Calculated properties

| formula | symmetry | case | method | ionization energy [eV] |
|---|---|---|---|---|
| Pb2SSe | P4/nmm, no. 129 | (100) facet, 8.6-Å-thick slab | LDA | 4.79 |
| WSSe | P-3m1 | sheet, 2 layers | HSE06@PBE | 4.68 |